[r²SCAN+D3(BJ)] Sb6S4Te5 (Cm, monoclinic): formation enthalpy = -0.18 eV/atom
[mBEEF] TiAl2 (I41/amd), Hg substituting for Al (next to 6 Al and 6 Ti), 1 in 16: average DOS within approximately ±0.4 eV of the Fermi level = 0.429 states/eV per atom
[EAM (force field)] Pd3Cu3Au2 (Cmmm): isotropic shear modulus μ (Hill approximation) = 40.90 GPa, VRH Young's modulus = 112.6 GPa, max. Γ phonon freq. (computed cell) = 207.8 1/cm, Poisson's ratio (Voigt–Reuss–Hill average) = 0.377, polycrystalline P-wave velocity = 3.975 km/s, polycrystalline transverse sound velocity = 1.766 km/s
[DFT (PBEsol)] SrCaNH (Imma): isotropic shear modulus μ (Hill approximation) = 38.46 GPa, VRH Young's modulus = 92.76 GPa, mixing energy relative to Sr2NH and Ca2NH in the Fd-3m structure = 20.49 meV/atom, Poisson's ratio (Voigt–Reuss–Hill average) = 0.206, polycrystalline P-wave velocity = 5.520 km/s, polycrystalline transverse sound velocity = 3.359 km/s
[hybrid DFT (HSE06)] Sb3AsS6, 2D form: theoretical largest energy gap near the Fermi level = 1.533 eV, theoretical energy gap between occupied and unoccupied states = 1.533 eV
[hybrid DFT (HSE06)] (1 1 0) RuCoGaGe surface (F-43m, cubic), thickness t = 8.3 Å: theoretical bandgap energy = 0.00 eV
[DFT (r2SCAN)] In5Ga3As8 (Pm, monoclinic): unit-cell edge length a = 7.296 Å, b-axis length = 4.197 Å, unit cell dimension c = 13.92 Å
[DFT (r2SCAN)] (1 1 1) CuSn2 surface (Fm-3m, cubic), thickness t = 18.5 Å: specific surface energy = 0.49 J/m^2
[SevenNet-0 (machine-learned potential)] Ti6Al2C (Fm-3m, cubic): bulk modulus B = 124 GPa
[hybrid DFT (HSE06)] Au6Ag5In (Immm), (001) surface, 6.1 Å film (remark: doubtful): E_vac − EF = 4.60 eV
[OFR2] La2Au7Al3 (P2/m, monoclinic), substitutional Ga on the Al site (next to 2 Al and 6 Au), 1 in every 6 substituted (remark: doubtful: it includes the strain energy of another functional's geometry): substitutional energy = 0.28 eV
[PET-OMAD-S+D3(BJ) (machine-learned potential)] (1 0 0) GaAl2AsSb2 surface (I-4m2, tetragonal), thickness t = 6.4 Å: specific surface energy = 0.88 J/m^2
[DFT (r2SCAN)] (10-10) Zr3Pt2AuAl3 surface (P-62m, hexagonal), thickness t = 17.7 Å: E_vac − EF = 3.62 eV
[DFT (r2SCAN)] Ba2RuH6 (Fm-3m), neutral O interstitial, 36-atom cell, from the pure elements: energy of formation = -2.88 eV
[EAM (force field)] CoNi3Cu2 (P-3m1, trigonal): elastic modulus C44 = 64.42 GPa, Poisson's ratio (Voigt–Reuss–Hill average) = 0.293, polycrystalline P-wave velocity = 5.354 km/s, polycrystalline transverse sound velocity = 2.897 km/s, Debye characteristic temperature from elastic data = 430.0 K
[DFT (r2SCAN)] WMo4Ge10 (Fmmm): unit-cell edge length a = 4.695 Å, b-axis length = 8.188 Å, unit cell dimension c = 23.48 Å
[HSE12s] (11-20) Zr4CSb2As surface (P-3m1, trigonal), thickness t = 9.0 Å: theoretical bandgap energy = 0.00 eV
[AM05] ζ′-Au5Sn, substitutional Fe on the Au site (next to 9 Au and 3 Sn), 1 in every 20 substituted: average DOS within approximately ±0.4 eV of the Fermi level = 0.405 states/eV per atom, spin polarisation near the Fermi level = -34.09 %, M_tot per cell = 3.355 μ_B, maximum spin magnetic moment on a single atom = 2.998 μ_B
[rVV10] InSbS3 (C2/m), sheet, 1 layer: formation enthalpy = -0.41 eV/atom
[PET-OMAD-S (machine-learned potential)] Hf5Ga2C3 (P-1), neutral Hf vacancy (site 3 of 3), 30-atom cell, from the pure elements: energy of formation = 5.23 eV
[TASK] geikielite (MgTiO3) (R-3, rhombohedral), substitutional Mo on the Ti site, 1 in every 8 substituted: M_tot per cell = 2 μ_B, maximum spin magnetic moment on a single atom = 1.681 μ_B
[DFT (r2SCAN)] Pd2CuSn (P4/mmm), neutral Sn-on-Cu antisite, 32-atom cell: average outward relaxation of the first-neighbor shell around the defect = 0.076 Å, maximum host-atom displacement = 0.179 Å
[hybrid DFT (HSE06)] Fe2PdNi6, (001) film, about 7 Å thick (on the ordered crystal's own axes) (remark: doubtful: the cells may be in different spin or electronic states, so their differences needn't come from the stated change): E_vac − EF = 3.93 eV
[PET-MAD-S 1.6+D3(BJ) (machine-learned potential)] Zr2Sn3S5Se5 (P3m1, trigonal), neutral Zr monovacancy (next to 3 S and 3 Se), 45-atom cell, μi = μi(pure element): energy of formation = 6.98 eV
[mBEEF] RuGa2 (Fddd): theoretical smallest direct gap = 1.141 eV
[HSE06+D3(BJ)] WMo2S5Te (Cm, monoclinic), 2D form, 3 ML: theoretical smallest direct gap = 0.506 eV, mh* (harmonic average over directions) = 1.414 m_e
[HISS] Cu7Zn2, (10-10)-oriented slab, roughly 12 Å in thickness, outermost Cu sites occupied by Ni: E_vac − EF = 4.56 eV
[DFT (PBEsol)] Sr6Sn2O (P21/c, monoclinic), neutral O monovacancy, periodic cell with 36 atoms (remark: doubtful: the moment doesn't fit the electron count, so bands are partly filled on this k-mesh): M_tot per cell = 0.803 μ_B, maximum spin magnetic moment on a single atom = 0.027 μ_B
[hybrid DFT (HSE06)] Pd6AuIn8 (R-3, rhombohedral): theoretical bandgap energy = 0.00 eV
[vdW-DF2] SnGeBi4Se8 (Cm, monoclinic): formation enthalpy = -0.37 eV/atom
[PBEsol+DMFT] (1 1 0) RuPt3 surface (P4/mmm, tetragonal), thickness t = 3.9 Å: largest local d moment surviving at long times in the paramagnet = 0.322 μ_B, max. d-shell μ_inst = 1.677 μ_B, quasiparticle mass enhancement = 1.144
[optB86b-vdW] AsP (P21/m, monoclinic): average DOS within approximately ±0.2 eV of the Fermi level = 0.147 states/eV per atom